First-principles data

Formula, Case, Functional, Remark, Result
a free-standing (111) film of 3 cation layers cut from polar orthorhombic (Pca21) HfO2, "polar axis c, bare", one-shot HSE06 on r2SCAN+rVV10 orbitals and geometries, not checked against measurements, energy of the parent bulk crystal relative to the bulk monoclinic (P21/c) phase 71.9 meV per cation
"freestanding Hf₀.₅Zr₀.₅O₂ membrane with (110) faces and 2 cation layers, derived from the tetragonal P42/nmc polymorph", "indexed on a 3.6 × 3.6 × 5.2 Å cell, Hf and Zr in alternate planes, in-plane lattice relaxed, with areas as cut, bare, held to its symmetry", r2SCAN+rVV10, not checked against measurements, energy of the parent bulk crystal relative to the bulk monoclinic (P21/c) phase 94.9 meV per cation
isolated slab with 8 metal-atom layers built from bulk ferroelectric Pca21 ZrO₂ in the (101) orientation, "polar axis c, with 1 × (O²⁻ added on the positive face and O²⁻ taken off on the negative face) per 37 Å² cell", one-shot HSE06 on r2SCAN+rVV10 orbitals and geometries, not checked against measurements, "energy of the parent bulk crystal relative to the bulk monoclinic (P21/c) phase 62.4 meV per cation; Δ(E_vac − E_VBM) relative to the bare film (bulk VBM, mean of the two faces) -0.64 eV"